{"formula": "SnSb4Te7", "sg": "P-3m1", "xc": "r2SCAN+rVV10", "remark": "may be too low, without LO-TO splitting", "phonon cutoff frequency [1/cm]": 170}
{"formula": "Zn₂SnSiN₄", "sg": "No. 31", "case": "CB electrons", "xc": "r2SCAN + spin-orbit coupling", "maximum PF/τ at 300 K [×10¹⁰ W/(m K² s)]": 1.9, "maximum PF/τ at 600 K [×10¹⁰ W/(m K² s)]": 5.2, "maximum PF/τ at 900 K [×10¹⁰ W/(m K² s)]": 9.4}